Simulation summary

[r2SCAN on HSE06 geometries] monoclinic HfO2 (P21/c), Al-W pair (AlHf–WHf), charge -2, spin 3/2, about C1 symmetry, nucleus: Hf with 7 O at 2.03 to 2.27 Å, 3.12 Å from the atom with the most spin: spin density integrated over the atom's Voronoi cell = 0.011 electrons